DFT results

| crystal | method | remark | result |
|---|---|---|---|
| amorphous In66Al21Si13 oxide | r²SCAN with HSE06's shift | a learned potential made the glass | index of refraction at 633 nm 1.924 |
| a-Sn₀.₇₃Zr₀.₂₇O₂ | r²SCAN with HSE06's shift | a learned potential made the glass | calculated optical band gap E_g from the Tauc plot 3.15 eV; index of refraction at 633 nm 2.051 |
| amorphous Sb40Te60 | r²SCAN+rVV10 | a learned potential made the glass | gravimetric density 5.857 g/cc; elastic modulus (E) 19.2 GPa; formation energy per atom 0.00550 eV atom⁻¹ |
| a-B₂₂Co₅₇P₂₁ | r2SCAN | a learned potential made the glass | gravimetric density 7.216 g/cc; mean coordination number (MCN) 10.6; bond length averaged over all bonds 2.330 Å; formation energy per atom -0.148 eV atom⁻¹ |
| a-Ge₂₁S₆₁Te₁₈ | r2SCAN | a learned potential made the glass | ε(0) 8.66 |
| amorphous B₁₆Cr₁₀Fe₇₄ alloy | r2SCAN | a learned potential made the glass | gravimetric density 7.304 g/cc; mean coordination number (MCN) 12.4; bond length averaged over all bonds 2.508 Å; formation energy per atom 0.0981 eV atom⁻¹ |
| a-Sb₅₈Se₁₅Te₂₇ | r²SCAN with HSE06's shift | a learned potential made the glass; this method failed a lab check: Tauc gap, between like materials | calculated optical band gap E_g from the Tauc plot 0.410 eV |
| a-Hf₀.₅₃Ge₀.₂₈Zn₀.₁₉O₁.₈₁ | r2SCAN | a learned potential made the glass | ε(0) 14.8 |
| a-Al₀.₅₃B₀.₃₅Ti₀.₁₂O₁.₅₆ | r²SCAN+rVV10 | a learned potential made the glass | gravimetric density 2.875 g/cc; elastic modulus (E) 112 GPa; cation coordination number (mean) 4.19; bond length averaged over all bonds 1.720 Å; formation energy per atom -2.97 eV atom⁻¹ |
| a-Si₀.₄₆Zr₀.₂₄Al₀.₂₃Ti₀.₀₇O₁.₈₈₅ | r2SCAN | a learned potential made the glass | ε(0) 8.52 |
| a-Si₀.₅₉B₀.₁₆P₀.₁₄Li₀.₁₁O₁.₈₂₅ | r²SCAN with HSE06's shift | a learned potential made the glass | calculated optical band gap E_g from the Tauc plot 7.60 eV; index of refraction at 633 nm 1.470 |
| a-Zr₀.₆₉Si₀.₂₆Hf₀.₀₅O₂ | r²SCAN+rVV10 | a learned potential made the glass | gravimetric density 4.811 g/cc; elastic modulus (E) 116 GPa; cation coordination number (mean) 5.82; bond length averaged over all bonds 2.047 Å; formation energy per atom -3.45 eV atom⁻¹ |
| a-Hf₀.₇₂Si₀.₁₃Ti₀.₀₈Al₀.₀₇O₁.₉₆₅ | r2SCAN | a learned potential made the glass | ε(0) 16.3 |
| amorphous In38Ga34Zn28 oxide | r²SCAN with HSE06's shift | a learned potential made the glass | index of refraction at 633 nm 2.027 |
| a-In₀.₆₅Sn₀.₂₁Si₀.₁₄O₁.₆₇₅ | r²SCAN with HSE06's shift | a learned potential made the glass | index of refraction at 633 nm 2.024 |
| a-Si₀.₆₆Al₀.₃₄OxNy (N/(N+O) = 0.33) | r²SCAN with HSE06's shift | a learned potential made the glass | calculated optical band gap E_g from the Tauc plot 5.42 eV; index of refraction at 633 nm 1.724 |
| amorphous Zn48Ga38Sn14 oxide | r²SCAN+rVV10 | a learned potential made the glass | gravimetric density 5.685 g/cc; elastic modulus (E) 107 GPa; cation coordination number (mean) 4.61; bond length averaged over all bonds 1.965 Å; formation energy per atom -1.78 eV atom⁻¹ |
| a-In₀.₄₇Sn₀.₃Zr₀.₂₃O₁.₇₆₅ | r2SCAN | a learned potential made the glass | ε(0) 17.9 |
| amorphous In17Ge15Se68 | r2SCAN | a learned potential made the glass | ε(0) 12.5 |
| a-Pb₀.₄₆W₀.₄Te₀.₁₄O₁.₉₄ | r²SCAN with HSE06's shift | a learned potential made the glass | calculated optical band gap E_g from the Tauc plot 3.86 eV; index of refraction at 633 nm 2.115 |
| a-Ge₁₅Se₄₁Te₄₄ | r²SCAN+rVV10 | a learned potential made the glass | gravimetric density 4.947 g/cc; elastic modulus (E) 16.5 GPa; mean coordination number (MCN) 2.35; bond length averaged over all bonds 2.548 Å; formation energy per atom -0.0195 eV atom⁻¹ |
| amorphous Hf58Si29Ti13 oxide | r2SCAN | a learned potential made the glass | ε(0) 15.1 |
| a-Hf₀.₆₃Zr₀.₂₇Y₀.₁O₁.₉₅ | r2SCAN | a learned potential made the glass | ε(0) 21.7 |
| a-In₀.₃₇Sn₀.₂₉Mg₀.₁₈Ga₀.₁₆O₁.₅₅₅ | r2SCAN | a learned potential made the glass | ε(0) 14.6 |